{"compound": "NH2/NH-terminated amorphous Si3N4 (4.3 NH2/nm², 4.3 NH/nm²)", "system": "reaction [C5H7O2]* + Hf(NEtMe)4 → NEtMe* + [C5H7O2]Hf(NEtMe)3 (Hf(NEtMe)4 = tetrakis(ethylmethylamido)hafnium) at a full inhibitor layer of acetylacetone (enol) (bound by Hacac + NH2* → C5H7O2* + NH3; 3.4 per nm²), 1.16 nm² surface unit cell, gas-phase pressure of 10 Pa", "method": "transition-state theory on ωB97M-V//r2SCAN+rVV10", "remark": "not checked against measurements; from a constrained structure, not a true saddle; its edge-sharing tetrahedra may be unusually reactive; one patch of a glass that a learned potential made; other bonds change too; the final products' energy is unknown; the slab has a lower form; with estimated vibrations", "log₁₀ of the net reaction rate per surface site (s⁻¹) at 150 °C, side reactions ignored": -66.4, "log₁₀ of the net reaction rate per surface site (s⁻¹) at 250 °C, side reactions ignored": -54.7, "log₁₀ of the net reaction rate per surface site (s⁻¹) at 350 °C, side reactions ignored": -46.7}
{"compound": "bare TiN(100)", "system": "reaction [C5H4N]* + MoCl5 → Cl* + [C5H4N]MoCl4* at a full inhibitor layer of pyridine (bound by pyridine → C5H4N* + ½ H2; 4.5 per nm²), less one molecule per cell,, 1.78 nm² cell, gas at 10 Pa", "method": "transition-state theory on rev-vdW-DF2//r2SCAN+rVV10", "remark": "not checked against measurements; in the adsorbed product the ligand only bridges to the surface; other bonds change too; the product can fall back, so it assumes a further step that takes 1 s; with estimated vibrations", "log₁₀ of the net reaction rate per surface site (s⁻¹) at 250 °C, side reactions ignored": -10.5, "log₁₀ of the net reaction rate per surface site (s⁻¹) at 400 °C, side reactions ignored": -8.1, "log₁₀ of the net reaction rate per surface site (s⁻¹) at 550 °C, side reactions ignored": -7.5}
{"compound": "bare Pt(111)", "system": "reaction Ru(tmm)(CO)3 → Ru(tmm)(CO)2* + CO* (Ru(tmm)(CO)3 = tricarbonyl(trimethylenemethane)ruthenium) at a full inhibitor layer of bis(dimethylamino)dimethylsilane (bound by SiMe2(NMe2)2 → SiC6H17N2* + ½ H2; 1.2 per nm²), 1.67 nm² cell, gas at 10 Pa", "method": "transition-state theory on rev-vdW-DF2//r2SCAN+rVV10", "remark": "not checked against measurements; with estimated vibrations", "log₁₀ of the net reaction rate per surface site (s⁻¹) at 150 °C, side reactions ignored": 4.2, "log₁₀ of the net reaction rate per surface site (s⁻¹) at 250 °C, side reactions ignored": 4.2, "log₁₀ of the net reaction rate per surface site (s⁻¹) at 350 °C, side reactions ignored": 4.1}
{"compound": "clean Cu(111)", "system": "reaction AlMe2(OiPr) → AlMe(OiPr)* + Me* (AlMe2(OiPr) = isopropoxodimethylaluminium), 0.88 nm² surface unit cell, gas-phase pressure of 10 Pa", "method": "transition-state theory on optB88-vdW//r2SCAN+rVV10", "remark": "r2SCAN+rVV10 missed its lab check on sticking probabilities; the product can fall back, so it assumes a further step that takes 1 s", "log₁₀ of the net reaction rate per surface site (s⁻¹) at 150 °C, side reactions ignored": -4.0, "log₁₀ of the net reaction rate per surface site (s⁻¹) at 250 °C, side reactions ignored": -5.3, "log₁₀ of the net reaction rate per surface site (s⁻¹) at 350 °C, side reactions ignored": -6.8, "log₁₀ of the net reaction rate per surface site (s⁻¹) at 450 °C, side reactions ignored": -7.8}
{"compound": "a-SiO2 with an OH site density of 4.1 sites/nm²", "system": "reaction O-H* + Hf(NMe2)4 → O-Hf(NMe2)3* + HNMe2 (Hf(NMe2)4 = tetrakis(dimethylamido)hafnium) at a full inhibitor layer of benzotriazole (bound by benzotriazole + OH* → C6H4N3* + H2O; 2.1 per nm²), 1.45 nm² surface unit cell, gas-phase pressure of 10 Pa", "method": "transition-state theory on optB88-vdW//r2SCAN+rVV10", "remark": "not checked against measurements; one patch of a glass that a learned potential made; the slab has a lower form; with estimated vibrations", "log₁₀ of the net reaction rate per surface site (s⁻¹) at 150 °C, side reactions ignored": 1.4, "log₁₀ of the net reaction rate per surface site (s⁻¹) at 250 °C, side reactions ignored": 0.2, "log₁₀ of the net reaction rate per surface site (s⁻¹) at 350 °C, side reactions ignored": -0.5}
{"compound": "clean W(110)", "system": "reaction [C4H12NSi]* + HfCp(NMe2)3 → NMe2* + [C4H12NSi]Hf(C5H5)(NMe2)2* (HfCp(NMe2)3 = (cyclopentadienyl)tris(dimethylamido)hafnium) at a full inhibitor layer of bis(dimethylamino)dimethylsilane (bound by SiMe2(NMe2)2 → SiC4H12N* + C2H6N*; 1.3 per nm²), 1.48 nm² surface unit cell, gas-phase pressure of 10 Pa", "method": "transition-state theory on r2SCAN+rVV10", "remark": "not checked against measurements; from a constrained structure, not a true saddle; the final products' energy is unknown; with estimated vibrations", "log₁₀ of the net reaction rate per surface site (s⁻¹) at 150 °C, side reactions ignored": -44.2, "log₁₀ of the net reaction rate per surface site (s⁻¹) at 250 °C, side reactions ignored": -37.1, "log₁₀ of the net reaction rate per surface site (s⁻¹) at 350 °C, side reactions ignored": -32.3}
{"compound": "Ru(0001) surface covered by a quarter monolayer of oxygen on hcp sites in a (2×2) pattern", "system": "reaction RuCp2 → Ru(C5H5)* + C5H5* (RuCp2 = bis(cyclopentadienyl)ruthenium), 1.01 nm² surface unit cell, gas-phase pressure of 10 Pa", "method": "transition-state theory on r2SCAN+rVV10", "remark": "this method missed its lab check on sticking probabilities; the product can fall back, so it assumes a further step that takes 1 s; the saddle covers only part of the step; with estimated vibrations", "log₁₀ of the net reaction rate per surface site (s⁻¹) at 150 °C, side reactions ignored": 3.7, "log₁₀ of the net reaction rate per surface site (s⁻¹) at 250 °C, side reactions ignored": 2.6, "log₁₀ of the net reaction rate per surface site (s⁻¹) at 350 °C, side reactions ignored": 0.2, "log₁₀ of the net reaction rate per surface site (s⁻¹) at 450 °C, side reactions ignored": -1.6}
{"compound": "amorphous HfO2 with 6.7 OH per nm²", "system": "reaction O-H* + HfCp(NMe2)3 → O-Hf(C5H5)(NMe2)2* + HNMe2 (HfCp(NMe2)3 = (cyclopentadienyl)tris(dimethylamido)hafnium) at a full inhibitor layer of bis(dimethylamino)dimethylsilane (bound by SiMe2(NMe2)2 + H* → SiC4H12N* + C2H7N; 1.7 per nm²), less one molecule per cell,, 1.19 nm² cell, gas at 10 Pa", "method": "transition-state theory on optB88-vdW//r2SCAN+rVV10", "remark": "not checked against measurements; from a constrained structure, not a true saddle; one patch of a glass that a learned potential made; with estimated vibrations", "log₁₀ of the net reaction rate per surface site (s⁻¹) at 150 °C, side reactions ignored": 2.0, "log₁₀ of the net reaction rate per surface site (s⁻¹) at 250 °C, side reactions ignored": 3.0, "log₁₀ of the net reaction rate per surface site (s⁻¹) at 350 °C, side reactions ignored": 1.9}
{"compound": "bare Mo(110)", "system": "reaction MoO2Cl2 → MoO2Cl* + Cl* at a full inhibitor layer of acetylacetone (enol) (bound by Hacac → C5H7O2* + ½ H2; 3.3 per nm²), less one molecule per cell,, 1.54 nm² cell, gas at 10 Pa", "method": "transition-state theory on optB88-vdW//r2SCAN+rVV10", "remark": "not checked against measurements; from a constrained structure, not a true saddle; its electronic state is in doubt; the product can fall back, so it assumes a further step that takes 1 s; with estimated vibrations", "log₁₀ of the net reaction rate per surface site (s⁻¹) at 250 °C, side reactions ignored": -5.3, "log₁₀ of the net reaction rate per surface site (s⁻¹) at 400 °C, side reactions ignored": -4.1, "log₁₀ of the net reaction rate per surface site (s⁻¹) at 550 °C, side reactions ignored": -3.4}
{"compound": "a-Ta2O5 with an OH site density of 4.7 sites/nm²", "system": "reaction C5H13O3Si* + H2O → C5H14O3Si + OH* at a full inhibitor layer of trimethoxy(propyl)silane (bound by Si(nPr)(OMe)3 + H* → SiC5H13O2* + CH4O; 1.6 per nm²), 1.27 nm² surface unit cell, gas-phase pressure of 10 Pa", "method": "transition-state theory on ωB97M-V//r2SCAN+rVV10", "remark": "r2SCAN+rVV10 missed its lab check on layers' densities and losses; one patch of a glass that a learned potential made; the loss may only thin the layer; the slab has a lower form", "log₁₀ of the net reaction rate per surface site (s⁻¹) at 150 °C, side reactions ignored": -8.7, "log₁₀ of the net reaction rate per surface site (s⁻¹) at 250 °C, side reactions ignored": -6.2, "log₁₀ of the net reaction rate per surface site (s⁻¹) at 350 °C, side reactions ignored": -5.0, "log₁₀ of the net reaction rate per surface site (s⁻¹) at 450 °C, side reactions ignored": -4.2}
{"compound": "Cu2O(100) with 5.6 bridging OH/nm² (model of native copper oxide)", "system": "reaction C4H9S* + H2 → BuSH + H* at a full inhibitor layer of butanethiol (bound by BuSH + OH* → C4H9S* + H2O; 5.6 per nm²), 1.43 nm² surface unit cell, gas-phase pressure of 10 Pa", "method": "transition-state theory on ωB97M-V//r2SCAN+rVV10", "remark": "r2SCAN+rVV10 missed its lab check on layers' densities and losses; a higher saddle may lie on the way", "log₁₀ of the net reaction rate per surface site (s⁻¹) at 150 °C, side reactions ignored": -21.9, "log₁₀ of the net reaction rate per surface site (s⁻¹) at 250 °C, side reactions ignored": -17.1, "log₁₀ of the net reaction rate per surface site (s⁻¹) at 350 °C, side reactions ignored": -13.8, "log₁₀ of the net reaction rate per surface site (s⁻¹) at 450 °C, side reactions ignored": -11.5}
{"compound": "a-Al2O3 with an OH site density of 7.2 sites/nm²", "system": "reaction [C6H6N]* + MoOF4 → F* + [C6H6N]MoOF3 at a full inhibitor layer of aniline (bound by aniline + OH* → C6H6N* + H2O; 4.5 per nm²), 1.11 nm² surface unit cell, gas-phase pressure of 10 Pa", "method": "transition-state theory on HSE06-D3(BJ)//r2SCAN+rVV10", "remark": "not checked against measurements; from a constrained structure, not a true saddle; in the adsorbed product the ligand only bridges to the surface; one patch of a glass that a learned potential made; the slab has a lower form; the top may be a constrained point on the way into the layer; with estimated vibrations", "log₁₀ of the net reaction rate per surface site (s⁻¹) at 250 °C, side reactions ignored": -6.0, "log₁₀ of the net reaction rate per surface site (s⁻¹) at 400 °C, side reactions ignored": -4.6, "log₁₀ of the net reaction rate per surface site (s⁻¹) at 550 °C, side reactions ignored": -3.7}
{"compound": "a-TiO2 with an OH site density of 4.1 sites/nm²", "system": "reaction O-H* + Hf(NO3)4 → O-Hf(NO3)3* + HNO3, 1.46 nm² surface unit cell, gas-phase pressure of 10 Pa", "method": "transition-state theory on r2SCAN+rVV10", "remark": "this method missed its lab check on sticking probabilities; one patch of a glass that a learned potential made", "log₁₀ of the net reaction rate per surface site (s⁻¹) at 150 °C, side reactions ignored": 0.2, "log₁₀ of the net reaction rate per surface site (s⁻¹) at 250 °C, side reactions ignored": 3.5, "log₁₀ of the net reaction rate per surface site (s⁻¹) at 350 °C, side reactions ignored": 3.6, "log₁₀ of the net reaction rate per surface site (s⁻¹) at 450 °C, side reactions ignored": 3.3}
{"compound": "clean C54-TiSi2(001) surface", "system": "reaction Ru(tmm)(CO)3 → Ru(tmm)(CO)2* + CO* (Ru(tmm)(CO)3 = tricarbonyl(trimethylenemethane)ruthenium) at a full inhibitor layer of butylphosphonic acid (bound by BuPO3H2 → PC4H10O3* + H*; 3.8 per nm²), less one molecule per cell,, 1.57 nm² surface unit cell, gas-phase pressure of 10 Pa", "method": "transition-state theory on rev-vdW-DF2//r2SCAN+rVV10", "remark": "not checked against measurements; a surface atom is drawn up, over an unknown barrier; from a constrained structure, not a true saddle; the product can fall back, so it assumes a further step that takes 1 s; the slab has a lower form; with estimated vibrations", "log₁₀ of the net reaction rate per surface site (s⁻¹) at 150 °C, side reactions ignored": -19.8, "log₁₀ of the net reaction rate per surface site (s⁻¹) at 250 °C, side reactions ignored": -18.9, "log₁₀ of the net reaction rate per surface site (s⁻¹) at 350 °C, side reactions ignored": -18.3}
{"compound": "amorphous Si2N2O with 1.7 NH2, 3.4 OH and 3.4 NH per nm²", "system": "reaction O-H* + SnCl4 → O-SnCl3* + HCl, 1.18 nm² cell, gas at 10 Pa", "method": "transition-state theory on optB88-vdW//r2SCAN+rVV10", "remark": "r2SCAN+rVV10 missed its lab check on sticking probabilities; its edge-sharing tetrahedra may be unusually reactive; one patch of a glass that a learned potential made; the slab has a lower form; with estimated vibrations", "log₁₀ of the net reaction rate per surface site (s⁻¹) at 150 °C, side reactions ignored": 3.0, "log₁₀ of the net reaction rate per surface site (s⁻¹) at 250 °C, side reactions ignored": 2.2, "log₁₀ of the net reaction rate per surface site (s⁻¹) at 350 °C, side reactions ignored": 1.6, "log₁₀ of the net reaction rate per surface site (s⁻¹) at 450 °C, side reactions ignored": 1.1}
{"compound": "buckled-dimer p(2×2) phase of the clean (100) face of silicon", "system": "reaction GeCl4 → GeCl3* + Cl*, 1.18 nm² surface unit cell, gas-phase pressure of 10 Pa", "method": "transition-state theory on optB88-vdW//r2SCAN+rVV10", "remark": "r2SCAN+rVV10 missed its lab check on sticking probabilities; a lower path may exist; a lower, reacted state exists", "log₁₀ of the net reaction rate per surface site (s⁻¹) at 150 °C, side reactions ignored": 4.2, "log₁₀ of the net reaction rate per surface site (s⁻¹) at 250 °C, side reactions ignored": 4.0, "log₁₀ of the net reaction rate per surface site (s⁻¹) at 350 °C, side reactions ignored": 3.6, "log₁₀ of the net reaction rate per surface site (s⁻¹) at 450 °C, side reactions ignored": 3.3}